HSE06 (relaxed in HSE06) predicts that chlorine interstitial (Cl_i) in a-In-Ga-Zn-O with In:Ga:Zn = 3:2:1 (site where it sits as a chloride ion in charge state -1, Cl bonded to two In atoms at 2.60 and 2.85 Å, E_F at the CBM, relative to ½Cl₂) (remark: a learned potential made the glass; not checked against measurements; one site in one model; includes a lasting rearrangement of the glass) has an E_form, charge state -1 of -0.50 eV.
r2SCAN predicts that interstitial H near the interface of GeO2 on Ge(001) (0.3 Å into the amorphous GeO2 from interface 2, bonded to 1 O at charge +1, bonded to 1 O at charge -1, Fermi level at the VBM of Ge, against H2 molecules) (remark: one site in one model; not checked against measurements) has an E_form(q = +1) of 0.19 eV.
rev-vdW-DF2 predicts that SiH3SiH2 adsorbed on Si-terminated IrSi(011) (axes b < a < c) precovered with 2.5 CH2CHCH2 per nm² (simulation cell of 1.57 nm² in the surface plane) (remark: this method missed its lab check on clean surfaces) has an E_form using SiH₄ gas and H₂ gas as references of -1.62 eV.
RPBE//rev-vdW-DF2 gives AlH(acac) adsorbed on Al/Cu-terminated η2-CuAl(001) (axes b < c < a) (acac: acetylacetonate) (remark: the same calculation in rev-vdW-DF2 missed its lab check) a formation energy ΔE_f with respect to solid aluminum and gaseous CH₄, H₂O and H₂ of 4.21 eV.
optB88-vdW//rev-vdW-DF2 predicts that Me-amd adsorbed on Si-terminated NiSi2(111) precovered with 15.6 Ni per nm² (1.15 nm² cell, Me-amd: N,N'-dimethylacetamidinate) (remark: the same calculation in rev-vdW-DF2 missed its lab check on clean surfaces) has a formation energy E_f with respect to gaseous CH₄, NH₃ and H₂ of 2.86 eV and an adsorption energy relative to that on the clean surface (positive = destabilized) of -0.03 eV.
r2SCAN+rVV10//rev-vdW-DF2 gives an additional Al(CH₃) adsorbed on Al/Rh-terminated RhAl(110) precovered with 6.9 Al(CH₃) per square nanometre (simulation cell of 1.01 nm² in the surface plane) (remark: the same calculation in rev-vdW-DF2 missed its lab check on clean surfaces) a formation energy relative to Al(s), CH₄(g) and H₂(g) of -0.06 eV and an adsorption energy relative to that on the clean surface (positive = destabilized) of 0.95 eV.
optB88-vdW//rev-vdW-DF2 predicts that HCOO* on Rh(111) at an EtCp precoverage of 1.9 nm⁻² (simulation cell of 1.57 nm² in the surface plane) (remark: the same calculation in rev-vdW-DF2 missed its lab check on clean surfaces) has a formation energy E_f with respect to gaseous H₂O, CH₄ and H₂ of 0.89 eV.
HISS gives phosphorus vacancy near the heterointerface of pseudomorphic In₀.₅Ga₀.₅P grown on GaAs(001) (0.7 Å into the In0.5Ga0.5P from interface 1, at a site bonded to 3 Ga + 1 In, Fermi level at the VBM of GaAs, against black P) (remark: one site in one model; includes a wider rearrangement of the stack; not converged with the cell's size; not checked against measurements) an E_form(q = -3) of 7.50 eV.
optB88-vdW//rev-vdW-DF2 gives hfac adsorbed on Al/Cu-terminated θ-CuAl2(101) (hfac: hexafluoroacetylacetonate) (remark: the same calculation in rev-vdW-DF2 missed its lab check; the surface itself rearranges) an E_f (vs. H₂O(g), CH₄(g), HF(g), H₂(g)) of 7.05 eV.
HISS gives the H interstitial at the SiO₂/Si₀.₇₅Ge₀.₂₅(001) interface (Si₀.₇₅Ge₀.₂₅ strained to Si) (0.6 Å into the amorphous SiO2 from interface 1, bonded to 1 Si at charge +1, bonded to 1 Si at charge -1, Fermi level at the VBM of Si0.75Ge0.25, against H2 molecules) (remark: one site in one model; includes a wider rearrangement of the stack; its rebonding leaves an atom further out short of a bond; not checked against measurements) an E_form(q = 0) of 0.24 eV and an E_form(q = -1) of 1.52 eV.
HSE06 predicts that an As vacancy near the interface of pseudomorphic In0.5Ga0.5As on InP(001) (3.7 Å into the In0.5Ga0.5As from interface 1, at a site bonded to 2 Ga + 2 In, Fermi level at the VBM of In0.5Ga0.5As, against grey As) (remark: one site in one model; the defect moves or rebonds away from this site; not converged with the cell's size; not checked against measurements) has an E_form(q = -3) of 5.73 eV.
r2SCAN+rVV10//rev-vdW-DF2 gives the TaI adsorbate on the silicon-terminated (10-12) face of TaSi₂ already covered by 15.7 additional silicon atoms per square nanometer (simulation cell of 1.53 nm² in the surface plane) (remark: the same calculation in rev-vdW-DF2 missed its lab check on clean surfaces; the surface itself rearranges; the layer rearranges into a lower form than its reference; the layer is metastable) a formation energy relative to Ta(s), HI(g) and H₂(g) of -2.32 eV and an adsorption energy relative to that on the clean surface (positive = destabilized) of -0.38 eV.
r2SCAN gives chlorine interstitial (Cl_i) in a-In-Ga-Zn-O with In:Ga:Zn = 2:3:1 (where at net charge -1 it sits as a chloride ion forming 2.57 Å, 2.65 Å and 2.76 Å Cl–In bonds, electron chemical potential at the CBM, referred to (1/2)Cl₂) (remark: a learned potential made the glass; not checked against measurements; one site in one model) an E_form, charge state -1 of -1.01 eV.
r2SCAN+rVV10//rev-vdW-DF2 predicts that adsorbed cyclo-C(CH₃)N(CH₃)SiN(CH₃) on the (111) surface of nickel (remark: the same calculation in rev-vdW-DF2 missed its lab check) has an E_f (vs. CH₄(g), NH₃(g), SiH₄(g), H₂(g)) of 3.02 eV.
r2SCAN gives substitutional C on an Al site near the amorphous Al₂O₃/amorphous InGaZnO₄ interface (0.1 Å into the amorphous Al2O3 from interface 2, at a site bonded to 4 O, Fermi level at the VBM of amorphous InGaZnO4, against graphite and fcc Al) (remark: one site in one model; includes a wider rearrangement of the stack; not converged with the cell's size; not checked against measurements) an E_form(q = +1) of 4.00 eV.
r2SCAN gives a Si vacancy near the Al₂O₃/4H-SiC(0001) interface (5.9 Å into the 4H-SiC from interface 1, the Si face, (0001), of 4H-SiC against Al2O3, at a site bonded to 4 C, Fermi level at the VBM of 4H-SiC, against Si) (remark: one site in one model; not checked against measurements) an E_form(q = -1) of 8.59 eV, an E_form(q = -2) of 10.62 eV, an E_form(q = -3) of 12.96 eV and an E_form(q = -4) of 15.79 eV.
optB88-vdW//rev-vdW-DF2 gives Ni(CO) adsorbed on the Al(CH₃)-precovered (4.3 nm⁻²), Al/Ni-terminated NiAl(110) surface (simulation cell of 0.94 nm² in the surface plane) (remark: the same calculation in rev-vdW-DF2 missed its lab check on clean surfaces) a formation energy ΔE_f with respect to solid nickel and gaseous CH₄, H₂O and H₂ of 0.19 eV and an adsorption energy relative to that on the clean surface (positive = destabilized) of -1.65 eV.
RPBE//rev-vdW-DF2 predicts that CH3CH2O adsorbed on Mo(110) precovered with 1.8 CH2CHCHCH2 per nm² (1.12 nm² cell) (remark: the same calculation in rev-vdW-DF2 missed its lab check on clean surfaces; the layer has a lower arrangement that the search missed) has a formation energy E_f with respect to gaseous CH₄, H₂O and H₂ of 1.17 eV and an adsorption energy relative to that on the clean surface (positive = destabilized) of 0.20 eV.
HSE06 predicts that hydrogen interstitial close to the amorphous HfO₂/amorphous In₂O₃ interface (depth of 0.9 Å in amorphous In₂O₃ from interface 1, 1 O neighbor(s) in charge state +1, 1 In neighbor(s) in charge state -1, E_F = E_VBM of a-In₂O₃, referenced to molecular H₂) (remark: one site in one model; its depth differs with its charge; not checked against measurements) has an E_form(q = -1) of 3.75 eV.
r2SCAN predicts that an O vacancy in the interfacial region of orthorhombic HfO₂(100) on amorphous SiO₂ (1.8 Å into the orthorhombic HfO2 from interface 2, at a site bonded to 3 Hf, Fermi level at the VBM of orthorhombic HfO2, against O2 molecules) (remark: one site in one model; not checked against measurements) has an E_form(q = -2) of 15.48 eV.
HISS gives near-interface oxygen vacancy in a-HfO₂/a-Al₂O₃ (1.9 Å into a-HfO₂ from interface 1, 3 Hf neighbors (E_F = E_VBM of a-HfO₂, μ set by O₂ molecules)) (remark: one site in one model; the defect moves or rebonds away from this site; a lower structure may be missing; not checked against measurements) an E_form(q = +2) of -3.90 eV.
r2SCAN predicts that oxygen interstitial (O_i) in a-In-Ga-Zn-O with In:Ga:Zn = 1:3:6 (site hosting a peroxide (O–O) dimer at q = 0, O neighbours Zn at 1.92, 1.95, 2.24 Å and O neighbours Zn at 1.98, 2.10 Å, n-type limit with E_F at the CBM, O chemical potential from ½O₂) (remark: a learned potential made the glass; not checked against measurements, and a related check on crystals missed; a single hole may be bound too weakly; one site in one model; includes a lasting rearrangement of the glass) has an E_form, charge state -1 of -0.58 eV.
HISS predicts that gallium vacancy near the heterointerface of pseudomorphic Al₀.₅Ga₀.₅N grown on GaN(0001) (1.6 Å into the Al0.5Ga0.5N from interface 1, the Ga face, (0001), of GaN against Al0.5Ga0.5N, at a site bonded to 4 N, Fermi level at the VBM of GaN, against α-Ga) (remark: one site in one model; the defect moves or rebonds away from this site; a hybrid's energy for a metal is a doubtful reference; not checked against measurements) has an E_form(q = +3) of 5.03 eV and an E_form(q = +2) of 6.31 eV.
RPBE//rev-vdW-DF2 gives cyclo[CH(SiI)CHCHCHCH] on the Si/Ti-terminated C54 TiSi₂(131) surface (a < b < c setting) (remark: the same calculation in rev-vdW-DF2 missed its lab check) an E_f (vs. HI(g), SiH₄(g), CH₄(g), H₂(g)) of 5.28 eV.
optB88-vdW//rev-vdW-DF2 predicts that adsorbed Pt atom on the Si-terminated (011) surface of PtSi (cell axes b < a < c) carrying 10.1 preadsorbed Si per nm² (simulation cell of 1.58 nm² in the surface plane) (remark: the same calculation in rev-vdW-DF2 missed its lab check on clean surfaces; the surface itself rearranges) has an E_form relative to bulk Pt of -1.11 eV and an adsorption energy relative to that on the clean surface (positive = destabilized) of -1.60 eV.
rev-vdW-DF2 predicts that SiF adsorbed on Si-terminated HfSi(210) (axes b < c < a) (remark: this method missed its lab check; some starts fell apart, so it may be short-lived) has a formation energy E_f with respect to gaseous HF, SiH₄ and H₂ of -1.25 eV.
HSE06 predicts that Cl occupying the oxygen site in amorphous 4:1:1 In-Ga-Zn oxide (original O coordination: 1 Ga at 2.00 Å, 1 Zn at 2.07 Å, 2 In at 2.27 and 2.30 Å, electron chemical potential at the CBM, referred to half a molecule each of Cl₂ and O₂) (remark: a learned potential made the glass; not checked against measurements; one site in one model) has an E_form, charge state +1 of 0.96 eV.
HSE06 gives Zr on Si's site near the interface of orthorhombic Hf0.5Zr0.5O2(100) on amorphous SiO2 (1.5 Å into the amorphous SiO2 from interface 1, at a site bonded to 4 O, Fermi level at the VBM of orthorhombic Hf0.5Zr0.5O2, against hcp Zr and Si) (remark: one site in one model; a hybrid's energy for a metal is a doubtful reference; not checked against measurements) an E_form(q = 0) of -1.05 eV, an E_form(q = -1) of 4.31 eV and an E_form(q = -2) of 10.06 eV.
HSE06 gives a near-interface interstitial H atom in the Al₂O₃-on-In₀.₅Ga₀.₅As(110) stack (0.3 Å into the amorphous Al2O3 from interface 2, the lower (110) face of In0.5Ga0.5As against Al2O3, bonded to 1 As at charge +1, bonded to 1 Al + 1 Ga at charge -1, Fermi level at the VBM of In0.5Ga0.5As, against H2 molecules) (remark: one site in one model; includes a wider rearrangement of the stack; not checked against measurements) an E_form(q = -1) of 0.79 eV.
r2SCAN predicts that a substitutional chlorine impurity (Cl_O) in an amorphous oxide of In and Zn in the atomic ratio 1:5 (site-averaged, E_F at the CBM, relative to ½Cl₂ and ½O₂) (remark: a learned potential made the glass; not checked against measurements; the sites that gave a value needn't be typical; some sites trap no further electrons; some of its traps are shallow in r2SCAN, and may ionise in a larger cell) has an E_form, charge state -1 of 3.47 eV.
HISS gives O_i near the a-HfO₂/1L-WS₂ interface (0.1 Å into the monolayer WS2 from interface 1, bonded to 1 S at charge 0, bonded to 1 H + 1 Hf at charge -2, Fermi level at the VBM of monolayer WS2, against O2 molecules) (remark: one site in one model; its depth differs with its charge; not checked against measurements) an E_form(q = -1) of 1.61 eV.
RPBE//rev-vdW-DF2 predicts that adsorbed COOH on Ru(10-15) with preadsorbed O at 8.9 atoms/nm² (simulation cell of 1.35 nm² in the surface plane) (remark: the same calculation in rev-vdW-DF2 missed its lab check on clean surfaces; the search may have missed a lower arrangement of the layer) has a formation energy E_f with respect to gaseous H₂O, CH₄ and H₂ of 2.50 eV and an adsorption energy relative to that on the clean surface (positive = destabilized) of 1.02 eV.